{"formula": "Cd₂Nb₂O₇", "sg": "No. 12", "case": "keeping the Mg₂Nb₂O₇ lattice", "xc": "HSE06", "mean nearest-neighbour distance [Å]": 1.873, "mean Cd-site bond distance (CN = 6) [Å]": 2.213}
{"formula": "InSnTe", "sg": "No. 166", "xc": "r²SCAN+D3(BJ)", "remark": "doubtful: the gap is so narrow that the bands may be crossed or inverted", "computed smallest direct gap [eV]": 0.081}
{"formula": "ZrTi₂MoN₄", "sg": "No. 160", "case": "-1.5% (0001) biaxial strain", "xc": "r2SCAN", "perpendicular strain ε_⊥ along the (0001) normal [%]": 1.472}
{"formula": "In₄Bi₂SeS", "sg": "No. 119", "xc": "r²SCAN+D3(BJ)", "formation energy from the elements [eV per atom]": -0.31}
{"formula": "BaZrS₄", "sg": "No. 15", "case": "keeping the BaTiS₄ lattice", "xc": "HSE06", "remark": "doubtful", "average electron effective mass [m_e]": 1.32}
{"formula": "Tl3SbBr6", "sg": "Fm-3m", "xc": "PET-OMat-S (machine-learned potential)", "formation energy from the elements [eV per atom]": -0.84}
{"formula": "Cu₃AuPd₆", "sg": "No. 5", "xc": "mBEEF", "remark": "doubtful: the average over energy may be far from the value at the Fermi level itself, and can even change the other way", "density of states within about 0.2 eV of the Fermi energy [states/eV per atom]": 0.905}
{"formula": "AcAgTeO₆", "sg": "No. 149", "xc": "r2SCAN", "formation energy from the elements [eV per atom]": -1.62}
{"formula": "CsRb₃Pb₂Sn₂", "sg": "No. 6", "xc": "PET-OMAD-S (machine-learned potential)", "average volume per atom [A^3/atom]": 42.4}
{"formula": "Pt₂CoRu₅Al₈", "sg": "No. 139", "case": "-1% (100) biaxial strain", "xc": "r2SCAN", "average volume per atom [A^3/atom]": 13.1}
{"formula": "1T-NbSe₂", "sg": "No. 164", "xc": "r²SCAN+D3(BJ)", "lattice constant a [Å]": 3.482, "unit-cell parameter c [Å]": 6.241, "mass density [g cm⁻³]": 6.357, "mean nearest-neighbour distance [Å]": 2.599, "min. Nb–1NN distance [Å]": 2.599, "longest center-to-vertex distance in the Nb coordination polyhedron [Å]": 2.599, "experiment": "a = 3.53, c = 6.29 Å (1T); NbSe2 (P63/mmc): density = 6.28 g/cm³"}
{"formula": "CdHg₃Zn₄Se₈", "sg": "No. 156", "case": "+1.6% (101̄0) biaxial strain", "xc": "r2SCAN", "energy difference ΔE with respect to the unstrained lattice [meV atom⁻¹]": 3.639, "half-trace of the in-plane stress tensor (compression negative) [GPa]": 1.400}
{"formula": "TiCr5Al2", "sg": "P-4m2", "xc": "PET-OMat-S (machine-learned potential)", "average volume per atom [A^3/atom]": 12.9}
{"formula": "Sc3Au2Si4", "sg": "C2/m", "xc": "r2SCAN", "formation energy from the elements [eV per atom]": -0.69}
{"formula": "SrCaIrRh₃", "sg": "No. 160", "case": "+2% (112̄0) biaxial strain", "xc": "r2SCAN", "average volume per atom [A^3/atom]": 18.8}
{"formula": "MgHgZnS3", "sg": "P3m1", "xc": "GW (G₀W₀@PBE)", "computed band gap E_g [eV]": 1.58}